DFT results

SiO₂ (amorphous, surface OH: 4.1 nm⁻²), band of the torsion of OH bonded to Si (one mode per cell) at the reacting site before the step O-H* + O-Hf(C5H5)(NMe2)2* → (O)2Hf(C5H5)(NMe2)* + HNMe2 (earlier: HfCp(NMe2)3 binds at O-H and loses NMe2 as HNMe2), slab model with a cell area of 1.5 nm² by rev-vdW-DF2 (remark: not checked against measurements; one small patch, and a learned potential made the glass) -> out-of-plane IR intensity per cell 0.6 km/mol
Si(001)-(2×1) surface terminated with hydrogen except at the reaction site, band of the Si-Cl stretch of Cl bonded to Si (2 modes per cell) at the reacting site after the step SiH2Cl2(g) → SiH2Cl* + Cl* (at the two atoms of one dimer (bare Si and bare Sn)), slab model with a cell area of 2.4 nm² by r2SCAN+rVV10 (remark: not checked against measurements; this method's intensities are noisy on Si and Ge, and weak ones by twofold or more; the product may have lower forms) -> out-of-plane IR intensity per cell 37 km/mol